| Formula | Symmetry | Functional | C13 [GPa] | C33 [GPa] | C44 [GPa] | Polycrystalline Poisson's ratio ν (Hill average) | Longitudinal acoustic velocity (polycrystalline average) [km s⁻¹] | Transverse wave speed cT in a polycrystalline solid [km s⁻¹] |
|---|---|---|---|---|---|---|---|---|
| Cs2SeCl4Br2 | I4/mmm | DFT (PBEsol) | 8.03 | 16.29 | 7.73 | 0.257 | 2.303 | 1.317 |